Crystal  Space group  System  Functional  Remark  Result
ferroelectric lithium niobate  -  +0.5% isotropic strain within the (0001) plane  PET-OMat-S+D3(BJ) (machine-learned potential)  -  energy relative to the unstrained cell 0.348 meV/atom; mean in-plane stress, positive in tension 1.041 GPa
Al3CuNiPt  P3m1  uniaxial strain ∥ [1-100]: -1.2%  HSE06  doubtful  energy relative to the unstrained cell 1.033 meV/atom
MgHgZnCdTe4  Cm  -1% biaxial strain in the (010) plane  PBEsol  -  energy relative to the unstrained cell 1.299 meV/atom; mean in-plane stress, positive in tension -0.634 GPa
HgZn3Se2Te2  R3m  +2% uniaxial strain along [1-100]  PBEsol+D3  -  energy relative to the unstrained cell 1.395 meV/atom; uniaxial stress, positive in tension 0.899 GPa
Zn7CdSe2Te6  Pmm2  -1.6% isotropic strain within the (010) plane  MACE-MPA-0 (machine-learned potential)  -  energy relative to the unstrained cell 3.887 meV/atom; mean in-plane stress, positive in tension -1.338 GPa
AlLuMgO4  Imma  uniaxial strain ∥ [010]: +2%  PET-MAD-S 1.6 (machine-learned potential)  -  energy relative to the unstrained cell 2.622 meV/atom; uniaxial stress, positive in tension 3.668 GPa
ordered Ge0.25Si0.75C  P-4m2  uniaxial strain ∥ [001]: +1.5%  PET-OMat-S (machine-learned potential)  -  energy relative to the unstrained cell 2.301 meV/atom; uniaxial stress, positive in tension 4.567 GPa
CoPt2NiSi2  R3m  +1.5% biaxial strain in the (0001) plane  SevenNet-0 (machine-learned potential)  doubtful: it relaxed to a cell whose proportions differ from the given one's by over 8%  energy relative to the unstrained cell 3.846 meV/atom; mean in-plane stress, positive in tension 3.030 GPa
ZB indium phosphide  -  +1% isotropic strain within the (110) plane  Vashishta (force field)  -  energy relative to the unstrained cell 1.954 meV/atom; mean in-plane stress, positive in tension 1.230 GPa
Cd2MgS3  P-3m1  +4.5% isotropic strain within the (0001) plane  PBEsol  -  energy relative to the unstrained cell 31.61 meV/atom; mean in-plane stress, positive in tension 5.643 GPa
GaInCu2Se2Te2  C2  -1.5% isotropic strain within the (001) plane  r²SCAN+rVV10  -  energy relative to the unstrained cell 3.957 meV/atom; mean in-plane stress, positive in tension -1.665 GPa
yttrium disilicide (YSi2)  P6/mmm  uniaxial strain ∥ [1-100]: +1.2%  HISS  doubtful  energy relative to the unstrained cell -0.296 meV/atom
GaCuCl4  I-4  -1% isotropic strain within the (001) plane  PBEsol  -  energy relative to the unstrained cell 0.109 meV/atom; mean in-plane stress, positive in tension -0.064 GPa
Sn2Be2P3As  C2  +1.2% isotropic strain within the (001) plane  PBEsol  -  energy relative to the unstrained cell 2.633 meV/atom; mean in-plane stress, positive in tension 1.727 GPa
In2AlBAs4  Amm2  +2.25% biaxial strain in the (001) plane  r²SCAN+rVV10  -  energy relative to the unstrained cell 7.405 meV/atom; mean in-plane stress, positive in tension 2.249 GPa
Hf2GeN4  I-42d  uniaxial strain ∥ [001]: +2.4%  r²SCAN+D3(BJ)-ATM+SOC  -  energy relative to the unstrained cell 5.361 meV/atom; uniaxial stress, positive in tension 5.485 GPa
CaCdZn2S4  Amm2  -0.75% uniaxial strain along [100]  PBEsol  -  energy relative to the unstrained cell 0.249 meV/atom; uniaxial stress, positive in tension -0.464 GPa
1T-tin disulfide  -  -1.6% isotropic strain within the (10-10) plane  CHGNet 0.3.0+D3(BJ) (machine-learned potential)  -  energy relative to the unstrained cell 2.006 meV/atom; mean in-plane stress, positive in tension -1.005 GPa
SrCu2O2  I41/amd  -2% uniaxial strain along [001]  rigid-ion Morse (force field)  doubtful: it relaxed to a cell whose proportions differ from the given one's by over 8%  energy relative to the unstrained cell 2.917 meV/atom; uniaxial stress, positive in tension -3.450 GPa
4H-zinc sulfide  -  shear strain of +2.25% between the [1-100] and [11-20] directions  optB88-vdW  -  energy relative to the unstrained cell 1.026 meV/atom; shear stress 0.707 GPa
magnesium boron nitride (Mg3BN3)  P4/mmm  uniaxial strain ∥ [001]: +2%  r2SCAN  -  energy relative to the unstrained cell 3.377 meV/atom; uniaxial stress, positive in tension 5.228 GPa
wurtzite beryllium oxide  P63mc  -1% isotropic strain within the (10-10) plane  PBEsol  -  energy relative to the unstrained cell 2.322 meV/atom; mean in-plane stress, positive in tension -5.066 GPa
BiFeLa3  R3m  -2% isotropic strain within the (0001) plane  MACE-MPA-0 (machine-learned potential)  -  energy relative to the unstrained cell 7.346 meV/atom; mean in-plane stress, positive in tension -2.014 GPa
ZnHg2Cd2S5  R3m  +1.5% biaxial (0001) strain at constant perpendicular cell length  r²SCAN+D4  -  energy relative to the unstrained cell 4.546 meV/atom; mean in-plane stress, positive in tension 1.955 GPa
NbSrNO2  P4mm  shear strain of +3% between the [100] and [001] directions  PET-OMAD-S (machine-learned potential)  -  energy relative to the unstrained cell 2.781 meV/atom; shear stress 2.124 GPa
C54 titanium disilicide  Fddd  uniaxial strain ∥ [001]: +2.4%  PET-OMat-S (machine-learned potential)  -  energy relative to the unstrained cell 8.303 meV/atom; uniaxial stress, positive in tension 7.439 GPa
Ga2PN  P4/mmm  +2.4% isotropic strain within the (001) plane  PBEsol  doubtful  energy relative to the unstrained cell 12.35 meV/atom
wurtzite gallium nitride  P63mc  shear strain of +4.5% between the [11-20] and [1-100] directions  PBEsol  -  energy relative to the unstrained cell 7.764 meV/atom; shear stress 4.859 GPa
CdPb2S3  Immm  +0.8% biaxial strain in the (001) plane  PBEsol  -  energy relative to the unstrained cell 1.056 meV/atom; mean in-plane stress, positive in tension 0.887 GPa
Al4In2P3As3  P3m1  -1% isotropic strain within the (0001) plane  r2SCAN  -  energy relative to the unstrained cell 2.434 meV/atom; mean in-plane stress, positive in tension -1.690 GPa
Ga5InB2Sb8  R3m  uniaxial strain ∥ [11-20]: -3%  HISS  -  energy relative to the unstrained cell 7.458 meV/atom; uniaxial stress, positive in tension -3.311 GPa
SbSeCl  C2/m  +1% isotropic strain within the (100) plane  rVV10  -  energy relative to the unstrained cell 0.750 meV/atom; mean in-plane stress, positive in tension 0.423 GPa